[r2SCAN+rVV10] AlMe2(OiPr) adsorbed on bare bixbyite Y2O3(111), undissociated, 0.52 molecules/nm²: shortest interfacial C-Y bond, adsorbate C to substrate Y = 2.81 angstrom, shortest interfacial O-Y bond, adsorbate O to substrate Y = 2.38 angstrom, shortest interfacial Al-O bond, adsorbate Al to substrate O = 1.78 angstrom, largest change in Al–O bond distance upon adsorption = 0.129 angstrom, largest change in Al–C bond distance upon adsorption = 0.086 angstrom, largest change in C–H bond distance upon adsorption = 0.013 angstrom